Simulation summary

According to r²SCAN, AgSbSe2 (silver antimony diselenide) (C2/c) has a band centre from the valence band top (filled shells, Se 4p) of -3.29 eV. According to r²SCAN, MnRhPt2 (Cmmm) has an electrons per atom (filled shells, Mn 3d) of 5.5, a band centre from the Fermi level (filled shells, Mn 3d) of -3.15 eV, an electrons per atom (filled shells, Rh 4d) of 8.2, a band centre from the Fermi level (filled shells, Rh 4d) of -2.75 eV, an electrons per atom (filled shells, Pt 5d) of 9.0 and a band centre from the Fermi level (filled shells, Pt 5d) of -3.74 eV. At the r2SCAN+rVV10 level, SrCaBi6 (P4/mmm) shows a formation energy of -0.46 eV/atom. According to r²SCAN, NpCd2CuO6 (C2/m) has a magnetic moment of 0.00 μB/atom.